Relaxed structures from a DFT study of interstitial Li at the coherent twin boundary on (111) in Si (Fd-3m)

They can include metastable forms, forms that only their symmetry keeps from distorting, and reference structures, such as a clean host or a free molecule. Many lattices were held, and may come from another functional. Learned potentials proposed many of the starting structures, and made any amorphous part.

A periodic cell with the fault and a point defect at one site (1 Li and 288 Si atoms, charge +1), relaxed in r2SCAN:
289
Lattice="11.54 -6.6626 0 0 13.3252 0 0 0 37.7229" pbc="T T T"
Li 1.923 1.113 1.542
Si 9.607 -3.325 2.332
Si 7.704 0.005 2.334
Si 11.528 0.012 2.334
Si 5.773 3.337 2.332
Si 9.609 3.32 2.334
Si 3.853 6.676 2.334
Si 7.677 6.667 2.334
Si 1.92 9.988 2.332
Si 5.772 9.983 2.334
Si 3.91 -0.036 2.365
Si 1.92 3.41 2.365
Si 11.472 6.627 2.365
Si 11.524 -4.432 3.139
Si 9.619 -1.109 3.133
Si 3.857 2.23 3.139
Si 7.687 2.219 3.133
Si 11.535 2.228 3.133
Si 5.762 5.554 3.133
Si 3.846 8.891 3.133
Si 7.694 8.882 3.133
Si 1.921 12.202 3.139
Si 5.819 -1.138 3.151
Si 9.563 5.525 3.15
Si 1.921 5.614 3.151
Si 7.69 -4.44 5.487
Si 1.921 -1.107 5.495
Si 5.771 -1.111 5.502
Si 9.614 -1.108 5.487
Si -0.001 2.222 5.495
Si 3.843 2.222 5.495
Si 7.692 2.222 5.487
Si 11.537 2.221 5.487
Si 1.921 5.558 5.502
Si 5.768 5.555 5.487
Si 9.611 5.552 5.502
Si 3.845 8.884 5.487
Si 9.612 -5.549 6.274
Si 7.696 -2.222 6.278
Si 11.535 -2.217 6.274
Si 1.921 1.112 6.277
Si 5.77 1.114 6.274
Si 9.614 1.112 6.273
Si 3.847 4.445 6.274
Si 7.686 4.441 6.277
Si 11.537 4.44 6.273
Si 1.921 7.781 6.278
Si 5.768 7.775 6.273
Si 3.845 11.103 6.274
Si 9.614 -5.55 8.627
Si 3.844 -2.219 8.627
Si 7.692 -2.22 8.629
Si 11.537 -2.22 8.627
Si 1.921 1.112 8.63
Si 5.767 1.112 8.627
Si 9.614 1.112 8.626
Si 3.844 4.443 8.627
Si 7.69 4.443 8.629
Si 11.538 4.443 8.627
Si 1.921 7.776 8.629
Si 5.767 7.775 8.626
Si 11.537 -6.661 9.413
Si 5.767 -3.33 9.413
Si 9.615 -3.33 9.415
Si 3.845 0.002 9.413
Si 7.691 0.002 9.413
Si 11.537 0.002 9.413
Si 1.921 3.334 9.413
Si 5.767 3.333 9.415
Si 9.614 3.333 9.413
Si 3.845 6.665 9.413
Si 7.691 6.665 9.413
Si 1.921 9.997 9.415
Si 11.538 -6.661 11.787
Si 5.767 -3.33 11.786
Si 9.615 -3.33 11.788
Si 3.844 0.002 11.787
Si 7.691 0.002 11.786
Si 11.537 0.001 11.786
Si 1.921 3.333 11.787
Si 5.767 3.333 11.788
Si 9.614 3.333 11.786
Si 3.844 6.664 11.786
Si 7.691 6.665 11.787
Si 1.921 9.996 11.788
Si 9.614 -5.551 12.573
Si 3.844 -2.219 12.573
Si 7.691 -2.219 12.572
Si 11.538 -2.219 12.573
Si 1.921 1.112 12.573
Si 5.767 1.112 12.573
Si 9.614 1.112 12.572
Si 3.844 4.444 12.573
Si 7.691 4.443 12.572
Si 11.537 4.443 12.573
Si 1.921 7.774 12.572
Si 5.767 7.775 12.572
Si 9.614 -5.55 14.926
Si 3.844 -2.219 14.926
Si 7.691 -2.219 14.925
Si 11.537 -2.219 14.926
Si 1.921 1.113 14.926
Si 5.767 1.112 14.926
Si 9.614 1.112 14.925
Si 3.844 4.444 14.926
Si 7.691 4.444 14.926
Si 11.537 4.444 14.926
Si 1.921 7.775 14.925
Si 5.767 7.775 14.926
Si 7.69 -4.44 15.708
Si 11.537 -4.44 15.708
Si 1.92 -1.108 15.708
Si 5.767 -1.108 15.708
Si 9.614 -1.109 15.708
Si 3.844 2.223 15.708
Si 7.69 2.223 15.708
Si 11.537 2.223 15.708
Si 1.92 5.554 15.708
Si 5.767 5.554 15.708
Si 9.614 5.554 15.708
Si 3.844 8.885 15.708
Si 7.69 -4.44 18.062
Si 11.537 -4.44 18.063
Si 1.92 -1.108 18.063
Si 5.767 -1.108 18.063
Si 9.614 -1.108 18.062
Si 3.844 2.223 18.063
Si 7.69 2.223 18.062
Si 11.537 2.223 18.062
Si 1.92 5.554 18.063
Si 5.767 5.554 18.063
Si 9.614 5.554 18.063
Si 3.844 8.886 18.062
Si 11.537 -6.66 18.845
Si 5.767 -3.329 18.845
Si 9.613 -3.329 18.845
Si 3.843 0.002 18.845
Si 7.69 0.002 18.845
Si 11.537 0.002 18.845
Si 1.92 3.333 18.845
Si 5.767 3.333 18.845
Si 9.613 3.333 18.845
Si 3.843 6.665 18.845
Si 7.69 6.665 18.845
Si 1.92 9.996 18.845
Si 11.536 -6.66 21.2
Si 5.767 -3.329 21.2
Si 9.613 -3.329 21.2
Si 3.843 0.002 21.2
Si 7.69 0.003 21.2
Si 11.536 0.002 21.2
Si 1.92 3.334 21.2
Si 5.766 3.334 21.2
Si 9.613 3.334 21.2
Si 3.843 6.665 21.2
Si 7.69 6.665 21.2
Si 1.92 9.997 21.2
Si 9.613 -5.55 21.983
Si 3.843 -2.218 21.983
Si 7.69 -2.218 21.983
Si 11.536 -2.219 21.983
Si 1.92 1.113 21.983
Si 5.766 1.113 21.983
Si 9.613 1.113 21.982
Si 3.843 4.444 21.983
Si 7.69 4.444 21.983
Si 11.536 4.444 21.983
Si 1.92 7.776 21.983
Si 5.766 7.775 21.982
Si 9.613 -5.549 24.338
Si 3.843 -2.218 24.338
Si 7.69 -2.218 24.337
Si 11.536 -2.218 24.338
Si 1.92 1.113 24.338
Si 5.766 1.113 24.338
Si 9.613 1.113 24.337
Si 3.843 4.445 24.338
Si 7.69 4.444 24.338
Si 11.536 4.444 24.338
Si 1.92 7.776 24.337
Si 5.766 7.776 24.337
Si 7.689 -4.439 25.119
Si 11.536 -4.439 25.119
Si 1.919 -1.108 25.119
Si 5.766 -1.108 25.12
Si 9.613 -1.108 25.119
Si 3.843 2.223 25.119
Si 7.69 2.223 25.119
Si 11.536 2.223 25.119
Si 1.919 5.555 25.12
Si 5.766 5.555 25.119
Si 9.613 5.555 25.12
Si 3.843 8.886 25.119
Si 7.689 -4.439 27.472
Si 11.536 -4.439 27.472
Si 1.92 -1.108 27.472
Si 5.767 -1.108 27.473
Si 9.613 -1.107 27.472
Si 3.843 2.224 27.472
Si 7.69 2.223 27.472
Si 11.536 2.223 27.472
Si 1.92 5.556 27.473
Si 5.767 5.556 27.472
Si 9.613 5.555 27.473
Si 3.844 8.886 27.472
Si 11.536 -6.66 28.258
Si 5.766 -3.329 28.259
Si 9.612 -3.328 28.257
Si 3.843 0.003 28.258
Si 7.689 0.003 28.259
Si 11.536 0.003 28.259
Si 1.92 3.334 28.258
Si 5.767 3.335 28.257
Si 9.613 3.334 28.259
Si 3.843 6.665 28.259
Si 7.689 6.665 28.259
Si 1.92 9.996 28.257
Si 11.535 -6.661 30.631
Si 5.766 -3.329 30.633
Si 9.61 -3.327 30.63
Si 3.844 0.002 30.631
Si 7.69 0.003 30.633
Si 11.536 0.003 30.633
Si 1.92 3.336 30.631
Si 5.769 3.336 30.63
Si 9.613 3.333 30.633
Si 3.843 6.665 30.633
Si 7.689 6.665 30.633
Si 1.92 9.993 30.63
Si 7.69 -4.439 31.42
Si 11.534 -4.438 31.411
Si 5.767 -1.108 31.419
Si 9.613 -1.107 31.42
Si 3.846 2.225 31.411
Si 7.69 2.223 31.42
Si 11.536 2.224 31.42
Si 1.92 5.556 31.419
Si 5.766 5.555 31.42
Si 9.612 5.554 31.419
Si 3.844 8.886 31.42
Si 1.92 12.215 31.411
Si 7.688 -4.439 33.773
Si 11.523 -4.432 33.763
Si 5.768 -1.109 33.772
Si 9.612 -1.107 33.773
Si 3.856 2.231 33.763
Si 7.691 2.224 33.773
Si 11.536 2.222 33.773
Si 1.92 5.557 33.772
Si 5.768 5.555 33.773
Si 9.611 5.553 33.772
Si 3.843 8.884 33.773
Si 1.92 12.202 33.763
Si 1.92 1.113 34.493
Si 3.847 -2.22 34.556
Si 7.691 -2.219 34.558
Si 11.537 -2.215 34.556
Si 5.769 1.11 34.556
Si 9.613 1.113 34.558
Si 3.843 4.448 34.557
Si 7.689 4.444 34.558
Si 11.533 4.443 34.557
Si 1.92 7.777 34.558
Si 5.767 7.775 34.558
Si 9.611 7.773 34.556
Si 1.92 1.113 36.832
Si 9.605 -5.543 36.912
Si 7.688 -2.217 36.912
Si 11.527 -2.215 36.912
Si 5.775 1.119 36.912
Si 9.613 1.113 36.912
Si 3.853 4.448 36.912
Si 7.692 4.445 36.912
Si 11.538 4.434 36.912
Si 1.92 7.773 36.912
Si 5.767 7.775 36.912
Si 3.842 11.096 36.912
Si 5.769 -3.33 37.702
Si 9.61 -3.327 37.702
Si 3.858 -0.006 37.692
Si 7.692 0.001 37.702
Si 11.537 0.005 37.702
Si 5.771 3.336 37.702
Si 9.611 3.333 37.702
Si 1.92 3.35 37.692
Si 3.843 6.668 37.702
Si 7.688 6.663 37.702
Si 11.523 6.658 37.693
Si 1.92 9.992 37.702

A periodic cell with the fault and a point defect at one site (1 Li and 288 Si atoms, charge +1), relaxed in r2SCAN:
289
Lattice="11.54 -6.6626 0 0 13.3252 0 0 0 37.7229" pbc="T T T"
Si 5.765 -3.328 2.325
Si 9.617 -3.328 2.329
Si 0 0 2.326
Si 3.85 -0.001 2.329
Si 7.694 0 2.329
Si 1.924 3.335 2.329
Si 5.776 3.335 2.325
Si 9.614 3.33 2.329
Si 0 6.658 2.325
Si 3.847 6.663 2.33
Si 7.691 6.662 2.329
Si 1.926 9.993 2.329
Si 7.691 -4.439 3.101
Si 1.923 -1.109 3.109
Si 5.772 -1.11 3.116
Si 9.617 -1.109 3.116
Si 0.001 2.22 3.109
Si 3.851 2.224 3.1
Si 7.693 2.22 3.116
Si 1.925 5.554 3.116
Si 5.769 5.553 3.116
Si 9.618 5.554 3.11
Si 0.001 8.88 3.101
Si 3.848 8.883 3.116
Si 7.644 -4.411 5.453
Si 1.938 -1.116 5.465
Si 5.768 -1.105 5.47
Si 9.616 -1.114 5.471
Si 0.002 2.237 5.465
Si 7.7 2.223 5.471
Si 3.902 2.253 5.452
Si 1.926 5.548 5.47
Si 9.605 5.546 5.466
Si 5.774 5.558 5.471
Si 0.002 8.826 5.453
Si 3.843 8.885 5.471
Si 9.553 -5.513 6.239
Si 1.995 1.152 6.237
Si 0.002 11.03 6.239
Si 3.855 -2.224 6.271
Si 7.69 -2.206 6.269
Si 5.786 1.109 6.269
Si 9.609 1.101 6.269
Si 7.688 4.439 6.27
Si 0.001 4.45 6.271
Si 3.853 4.457 6.269
Si 1.934 7.763 6.269
Si 5.758 7.772 6.269
Li 0.015 0.009 7.05
Si 9.603 -5.543 8.63
Si 3.85 -2.222 8.621
Si 7.691 -2.219 8.621
Si 1.939 1.12 8.631
Si 5.773 1.113 8.621
Si 9.618 1.109 8.621
Si 0 4.446 8.621
Si 3.85 4.443 8.621
Si 7.69 4.44 8.621
Si 1.923 7.771 8.621
Si 5.768 7.776 8.621
Si 0 11.089 8.63
Si 5.772 -3.331 9.415
Si 9.618 -3.321 9.414
Si 3.855 -0.005 9.415
Si 7.694 0.001 9.414
Si 1.923 3.342 9.414
Si 5.769 3.331 9.415
Si 9.608 3.329 9.414
Si 0.001 6.665 9.415
Si 3.847 6.663 9.414
Si 7.686 6.657 9.414
Si 1.933 9.991 9.414
Si 0.001 0.001 9.492
Si 5.77 -3.331 11.788
Si 9.617 -3.328 11.789
Si 0 0 11.85
Si 3.85 -0.001 11.789
Si 7.693 0 11.788
Si 1.923 3.335 11.789
Si 5.769 3.331 11.788
Si 9.614 3.33 11.789
Si 0 6.663 11.788
Si 3.847 6.663 11.788
Si 7.69 6.661 11.789
Si 1.926 9.993 11.789
Si 9.603 -5.545 12.585
Si 3.848 -2.222 12.577
Si 7.692 -2.22 12.576
Si 1.936 1.118 12.585
Si 5.771 1.111 12.576
Si 9.616 1.109 12.576
Si 0 4.444 12.577
Si 3.847 4.443 12.576
Si 7.691 4.441 12.577
Si 1.923 7.772 12.576
Si 5.768 7.774 12.576
Si 0 11.09 12.585
Si 9.614 -5.551 14.938
Si 3.847 -2.221 14.93
Si 7.693 -2.22 14.93
Si 1.925 1.112 14.938
Si 5.77 1.11 14.93
Si 9.616 1.111 14.93
Si -0.001 4.443 14.93
Si 3.846 4.442 14.93
Si 7.692 4.441 14.93
Si 1.923 7.773 14.93
Si 5.769 7.773 14.93
Si -0.001 11.102 14.938
Si 7.69 -4.44 15.716
Si 1.924 -1.111 15.714
Si 5.77 -1.11 15.713
Si 9.616 -1.11 15.713
Si -0.001 2.223 15.714
Si 3.849 2.222 15.716
Si 7.693 2.22 15.713
Si 1.923 5.552 15.713
Si 5.769 5.552 15.713
Si 9.615 5.551 15.714
Si -0.001 8.88 15.716
Si 3.846 8.883 15.713
Si 7.692 -4.441 18.07
Si 1.923 -1.11 18.069
Si 5.77 -1.11 18.068
Si 9.616 -1.11 18.068
Si -0.001 2.221 18.069
Si 3.847 2.222 18.07
Si 7.693 2.221 18.068
Si 1.923 5.552 18.068
Si 5.769 5.552 18.068
Si 9.616 5.552 18.069
Si -0.001 8.883 18.07
Si 3.846 8.884 18.068
Si 5.769 -3.331 18.852
Si 9.616 -3.331 18.851
Si -0.001 0 18.851
Si 3.846 0 18.851
Si 7.693 0 18.851
Si 1.923 3.332 18.851
Si 5.77 3.332 18.852
Si 9.616 3.331 18.851
Si -0.001 6.662 18.852
Si 3.846 6.663 18.851
Si 7.692 6.663 18.851
Si 1.923 9.994 18.851
Si 5.769 -3.331 21.207
Si 9.616 -3.331 21.206
Si -0.001 0 21.206
Si 3.846 0 21.206
Si 7.693 0 21.206
Si 1.923 3.332 21.206
Si 5.77 3.332 21.207
Si 9.616 3.331 21.206
Si -0.001 6.663 21.206
Si 3.846 6.663 21.206
Si 7.693 6.663 21.206
Si 1.923 9.994 21.206
Si 9.616 -5.552 21.989
Si 3.846 -2.221 21.989
Si 7.693 -2.221 21.989
Si 1.923 1.111 21.989
Si 5.769 1.111 21.989
Si 9.616 1.11 21.989
Si -0.001 4.442 21.989
Si 3.846 4.442 21.989
Si 7.693 4.442 21.989
Si 1.923 7.773 21.989
Si 5.769 7.773 21.989
Si -0.001 11.104 21.989
Si 9.616 -5.552 24.344
Si 3.846 -2.221 24.344
Si 7.693 -2.221 24.344
Si 1.923 1.111 24.344
Si 5.769 1.11 24.344
Si 9.616 1.111 24.344
Si -0.001 4.442 24.344
Si 3.846 4.442 24.344
Si 7.693 4.442 24.344
Si 1.923 7.773 24.344
Si 5.769 7.773 24.344
Si -0.001 11.104 24.344
Si 7.692 -4.442 25.126
Si 1.922 -1.11 25.126
Si 5.769 -1.11 25.126
Si 9.616 -1.11 25.126
Si -0.001 2.221 25.126
Si 3.846 2.221 25.126
Si 7.692 2.221 25.126
Si 1.923 5.552 25.126
Si 5.769 5.552 25.126
Si 9.616 5.552 25.126
Si -0.001 8.883 25.126
Si 3.846 8.884 25.126
Si 7.693 -4.442 27.479
Si 1.923 -1.11 27.479
Si 5.77 -1.11 27.479
Si 9.616 -1.11 27.479
Si 0 2.221 27.479
Si 3.846 2.221 27.479
Si 7.693 2.221 27.479
Si 1.923 5.552 27.479
Si 5.77 5.552 27.479
Si 9.616 5.552 27.479
Si 0 8.884 27.479
Si 3.846 8.884 27.479
Si 5.769 -3.331 28.265
Si 9.616 -3.331 28.265
Si -0.001 0 28.264
Si 3.846 0 28.265
Si 7.693 0 28.265
Si 1.923 3.331 28.265
Si 5.769 3.331 28.264
Si 9.616 3.331 28.265
Si -0.001 6.663 28.265
Si 3.846 6.663 28.265
Si 7.693 6.663 28.265
Si 1.923 9.994 28.265
Si 5.77 -3.331 30.638
Si 9.616 -3.331 30.638
Si -0.001 0 30.637
Si 3.846 0 30.638
Si 7.693 0 30.638
Si 1.923 3.331 30.638
Si 5.769 3.331 30.638
Si 9.616 3.331 30.638
Si -0.001 6.663 30.638
Si 3.846 6.663 30.638
Si 7.693 6.662 30.638
Si 1.923 9.994 30.638
Si 7.693 -4.442 31.424
Si 1.923 -1.11 31.424
Si 5.77 -1.111 31.424
Si 9.616 -1.11 31.424
Si 0 2.221 31.424
Si 3.846 2.221 31.424
Si 7.693 2.221 31.424
Si 1.923 5.552 31.424
Si 5.77 5.552 31.424
Si 9.617 5.552 31.423
Si 0 8.884 31.424
Si 3.847 8.883 31.424
Si 7.693 -4.442 33.777
Si 1.923 -1.11 33.776
Si 5.77 -1.11 33.777
Si 9.616 -1.11 33.777
Si 0 2.221 33.776
Si 3.846 2.221 33.777
Si 7.693 2.221 33.776
Si 1.923 5.553 33.776
Si 5.769 5.552 33.777
Si 9.617 5.553 33.776
Si 0 8.884 33.777
Si 3.846 8.884 33.777
Si 9.616 -5.552 34.559
Si 3.846 -2.22 34.558
Si 7.693 -2.221 34.559
Si 1.923 1.111 34.558
Si 5.77 1.11 34.559
Si 9.616 1.111 34.559
Si 0 4.442 34.558
Si 3.846 4.442 34.559
Si 7.694 4.442 34.557
Si 1.923 7.774 34.559
Si 5.77 7.773 34.559
Si 0 11.105 34.559
Si 9.616 -5.552 36.913
Si 3.846 -2.22 36.912
Si 7.693 -2.22 36.914
Si 1.924 1.111 36.913
Si 5.77 1.11 36.914
Si 9.616 1.111 36.914
Si 0 4.441 36.912
Si 3.847 4.442 36.914
Si 7.694 4.442 36.912
Si 1.923 7.773 36.914
Si 5.77 7.773 36.914
Si 0 11.104 36.913
Si 5.769 -3.33 37.694
Si 9.617 -3.331 37.696
Si 0 0 37.694
Si 3.847 0 37.696
Si 7.694 0 37.698
Si 1.923 3.332 37.696
Si 5.771 3.332 37.694
Si 9.617 3.332 37.697
Si 0 6.662 37.694
Si 3.847 6.663 37.698
Si 7.694 6.663 37.697
Si 1.924 9.995 37.696

A periodic cell with the fault and a point defect at one site (1 Li and 288 Si atoms, charge +1), relaxed in r2SCAN:
289
Lattice="11.54 -6.6626 0 0 13.3252 0 0 0 37.7229" pbc="T T T"
Si 3.86 -0.007 0.002
Si 1.924 3.347 0.003
Si 11.528 6.656 0.002
Si 5.77 -3.332 2.348
Si 9.616 -3.331 2.349
Si 7.694 0 2.348
Si 5.771 3.332 2.349
Si 9.617 3.331 2.348
Si 0 6.662 2.348
Si 3.847 6.662 2.349
Si 7.693 6.663 2.349
Si 1.923 9.993 2.349
Si 3.849 -0.001 2.356
Si 1.924 3.334 2.357
Si 11.538 6.661 2.356
Si 7.693 -4.442 3.132
Si 5.773 -1.112 3.135
Si 9.617 -1.11 3.132
Si -0.001 2.222 3.134
Si 3.849 2.222 3.134
Si 7.694 2.221 3.132
Si 1.924 5.555 3.135
Si 5.77 5.552 3.132
Si 9.614 5.551 3.135
Si 0 8.883 3.132
Si 3.847 8.883 3.132
Si 1.924 12.213 3.134
Si 7.693 -4.443 5.487
Si 1.923 -1.112 5.489
Si 5.771 -1.112 5.489
Si 9.617 -1.111 5.487
Si 0 2.22 5.489
Si 3.847 2.22 5.489
Si 7.694 2.22 5.487
Si 1.923 5.552 5.489
Si 5.77 5.552 5.487
Si 9.616 5.551 5.489
Si 0 8.883 5.487
Si 3.847 8.883 5.487
Si 9.616 -5.553 6.27
Si 3.847 -2.222 6.27
Si 7.694 -2.222 6.271
Si 1.924 1.11 6.27
Si 5.771 1.11 6.27
Si 9.617 1.11 6.27
Si 0 4.441 6.27
Si 3.847 4.441 6.27
Si 7.693 4.441 6.271
Si 1.923 7.773 6.271
Si 5.77 7.772 6.27
Si 0 11.103 6.27
Si 7.693 -2.222 8.623
Si 1.923 1.109 8.623
Si 5.77 1.109 8.623
Si 9.616 1.109 8.622
Si 0 4.441 8.623
Si 3.847 4.441 8.623
Si 7.693 4.44 8.623
Si 1.923 7.772 8.623
Si 5.77 7.772 8.622
Si 9.616 7.772 8.623
Si 0 11.103 8.623
Si 3.846 11.103 8.623
Si 5.77 -3.333 9.408
Si 9.617 -3.333 9.409
Si 0 -0.001 9.408
Si 3.847 -0.001 9.408
Si 7.693 -0.001 9.409
Si 1.923 3.33 9.408
Si 5.77 3.33 9.409
Si 9.616 3.33 9.409
Si 0 6.662 9.408
Si 3.847 6.662 9.408
Si 7.693 6.661 9.408
Si 1.923 9.993 9.409
Si 9.617 -3.333 11.782
Si 3.847 -0.001 11.782
Si 7.693 -0.001 11.782
Si 1.923 3.33 11.782
Si 5.77 3.33 11.782
Si 9.616 3.33 11.782
Si 0 6.661 11.782
Si 3.847 6.661 11.782
Si 7.693 6.661 11.782
Si 1.923 9.993 11.782
Si 5.77 9.993 11.782
Si 0 13.324 11.782
Si 7.693 -2.222 12.568
Si 1.923 1.109 12.568
Si 5.77 1.109 12.568
Si 9.616 1.109 12.568
Si 0 4.44 12.568
Si 3.846 4.44 12.568
Si 7.693 4.44 12.568
Si 1.923 7.772 12.568
Si 5.77 7.772 12.568
Si 9.616 7.772 12.568
Si 0 11.103 12.568
Si 3.846 11.103 12.568
Si 9.617 -5.553 14.921
Si 3.847 -2.222 14.921
Si 7.693 -2.222 14.921
Si 1.923 1.109 14.921
Si 5.77 1.109 14.921
Si 9.617 1.109 14.921
Si 0 4.441 14.921
Si 3.847 4.441 14.92
Si 7.693 4.441 14.92
Si 1.923 7.772 14.92
Si 5.77 7.772 14.921
Si 0 11.103 14.921
Si 7.693 -4.443 15.703
Si 1.923 -1.112 15.703
Si 5.77 -1.111 15.702
Si 9.616 -1.112 15.703
Si 0 2.22 15.703
Si 3.847 2.22 15.703
Si 7.693 2.22 15.703
Si 1.923 5.551 15.702
Si 5.77 5.551 15.703
Si 9.617 5.551 15.702
Si 0 8.882 15.703
Si 3.846 8.882 15.703
Si 7.694 -4.442 18.057
Si 1.924 -1.111 18.058
Si 5.77 -1.111 18.057
Si 9.617 -1.111 18.057
Si 0 2.22 18.058
Si 3.847 2.22 18.058
Si 7.694 2.22 18.057
Si 1.924 5.551 18.057
Si 5.77 5.551 18.057
Si 9.617 5.551 18.057
Si 0 8.883 18.057
Si 3.847 8.883 18.057
Si 5.77 -3.332 18.84
Si 9.617 -3.332 18.84
Si 0 -0.001 18.84
Si 3.847 -0.001 18.84
Si 7.693 -0.001 18.84
Si 1.924 3.33 18.84
Si 5.77 3.33 18.84
Si 9.617 3.331 18.84
Si 0 6.661 18.84
Si 3.847 6.661 18.84
Si 7.694 6.662 18.84
Si 1.924 9.993 18.84
Si 5.77 -3.331 21.194
Si 9.617 -3.332 21.195
Si 0.001 0 21.195
Si 3.847 0 21.195
Si 7.693 0 21.194
Si 1.924 3.331 21.195
Si 5.771 3.331 21.195
Si 9.618 3.331 21.194
Si 0.001 6.662 21.194
Si 3.847 6.662 21.194
Si 7.694 6.662 21.194
Si 1.924 9.993 21.195
Si 9.617 -5.553 21.978
Si 3.847 -2.221 21.978
Si 7.693 -2.221 21.978
Si 1.924 1.11 21.979
Si 5.77 1.11 21.978
Si 9.617 1.11 21.975
Si 0 4.441 21.978
Si 3.847 4.441 21.978
Si 7.694 4.442 21.978
Si 1.924 7.772 21.978
Si 5.77 7.773 21.975
Si 0.001 11.104 21.978
Si 9.617 -5.552 24.333
Si 3.848 -2.221 24.333
Si 7.693 -2.22 24.333
Si 1.924 1.111 24.334
Si 5.771 1.111 24.333
Si 9.617 1.111 24.329
Si 0.001 4.443 24.333
Si 3.847 4.443 24.333
Si 7.695 4.443 24.333
Si 1.924 7.773 24.332
Si 5.771 7.773 24.329
Si 0 11.104 24.333
Si 7.692 -4.442 25.113
Si 1.924 -1.111 25.115
Si 5.77 -1.11 25.117
Si 9.617 -1.109 25.113
Si 0 2.222 25.115
Si 3.848 2.221 25.115
Si 7.695 2.221 25.113
Si 1.924 5.552 25.116
Si 5.771 5.554 25.113
Si 9.618 5.553 25.116
Si 0 8.883 25.113
Si 3.848 8.883 25.113
Si 1.924 -1.11 27.47
Si 5.773 -1.11 27.47
Si 9.617 -1.104 27.465
Si 0 2.223 27.469
Si 3.849 2.223 27.469
Si 7.699 2.221 27.465
Si 11.538 2.219 27.465
Si 1.924 5.556 27.47
Si 5.772 5.558 27.465
Si 9.616 5.552 27.47
Si 3.851 8.882 27.465
Si 7.69 8.883 27.465
Si 9.612 -3.327 28.243
Si 5.777 3.336 28.243
Si 1.924 9.989 28.244
Si 5.77 -3.33 28.258
Si 0.001 0.002 28.253
Si 3.847 0.002 28.253
Si 7.694 0.002 28.258
Si 1.924 3.332 28.252
Si 9.619 3.332 28.258
Si 0 6.663 28.258
Si 3.848 6.663 28.258
Si 7.695 6.665 28.258
Si 5.765 -3.329 30.631
Si 9.565 -3.298 30.613
Si 3.861 -0.004 30.627
Si 7.691 0.007 30.631
Si 11.539 -0.002 30.631
Si 1.924 3.35 30.625
Si 9.623 3.334 30.632
Si 5.824 3.364 30.613
Si 3.85 6.66 30.631
Si 7.697 6.669 30.632
Si 11.528 6.659 30.626
Si 1.924 9.939 30.614
Si 11.473 -4.399 31.402
Si 5.778 -1.112 31.435
Si 9.613 -1.094 31.434
Si 7.709 2.221 31.434
Si 11.533 2.213 31.434
Si 3.916 2.264 31.402
Si 1.924 5.563 31.435
Si 5.776 5.568 31.434
Si 9.611 5.551 31.435
Si 3.856 8.875 31.434
Si 7.68 8.883 31.434
Si 1.924 12.143 31.404
Li 1.927 1.125 32.214
Si 7.692 -4.438 33.786
Si 11.526 -4.431 33.795
Si 5.775 -1.112 33.786
Si 9.614 -1.108 33.786
Si 3.862 2.231 33.795
Si 7.696 2.224 33.786
Si 1.924 5.558 33.786
Si 5.773 5.555 33.786
Si 9.613 5.551 33.786
Si 0.001 8.882 33.786
Si 3.847 8.882 33.786
Si 1.924 12.201 33.795
Si 3.857 -2.223 34.576
Si 7.696 -2.22 34.577
Si 5.779 1.105 34.575
Si 9.617 1.112 34.576
Si 7.692 4.442 34.577
Si 11.532 4.44 34.575
Si 0.002 4.454 34.576
Si 3.846 4.454 34.576
Si 1.924 7.777 34.577
Si 5.771 7.775 34.576
Si 9.609 7.768 34.576
Si 1.924 1.113 34.653
Si 9.614 -5.549 36.931
Si 7.693 -2.22 36.931
Si 11.537 -2.219 36.932
Si 5.773 1.113 36.931
Si 9.617 1.111 36.93
Si 3.85 4.444 36.932
Si 7.694 4.443 36.931
Si 1.924 7.773 36.931
Si 5.77 7.774 36.93
Si 0.001 11.102 36.931
Si 3.846 11.102 36.931
Si 1.924 1.111 36.993
Si 5.771 -3.331 37.716
Si 9.615 -3.33 37.717
Si 7.695 0 37.716
Si 5.772 3.333 37.717
Si 9.616 3.331 37.716
Si 0 6.664 37.716
Si 3.847 6.665 37.716
Si 7.692 6.663 37.716
Si 1.924 9.993 37.717
